gaseous SiH2FCl, name: chlorofluorosilane
functional: binary-encounter-Bethe (BEB) theory on G0W0 levels//ωB97X-D3(BJ)
remark: not checked against measurements
total electron-impact ionization cross section at 15 eV: 0.588 Å²
total electron-impact ionization cross section at 20 eV: 2.23 Å²
total electron-impact ionization cross section at 30 eV: 4.85 Å²
total electron-impact ionization cross section at 50 eV: 7.08 Å²
total electron-impact ionization cross section at 70 eV: 7.64 Å²
total electron-impact ionization cross section at 100 eV: 7.54 Å²

gaseous TiF4(NCMe), name: (acetonitrile)tetrafluorotitanium
functional: binary-encounter-Bethe (BEB) theory on G0W0 levels//ωB97X-D3(BJ)
remark: not checked against measurements
total electron-impact ionization cross section at 15 eV: 0.233 Å²
total electron-impact ionization cross section at 20 eV: 2.63 Å²
total electron-impact ionization cross section at 30 eV: 7.02 Å²
total electron-impact ionization cross section at 50 eV: 11.5 Å²
total electron-impact ionization cross section at 70 eV: 13.3 Å²
total electron-impact ionization cross section at 100 eV: 14.0 Å²

gaseous PdF4, name: palladium tetrafluoride
functional: binary-encounter-Bethe (BEB) theory on Hartree-Fock orbitals with an ωB97M-V threshold
remark: not checked against measurements; its ionization threshold is unsure
total electron-impact ionization cross section at 15 eV: 0.0227 Å²